GeO3Zn ilmenite was studied in the Bethe-Salpeter equation for an X-ray absorption spectrum (on r²SCAN's bands), where its cross-section at the first peak of the O K edge by the Bethe-Salpeter equation equals 2.19 Mb.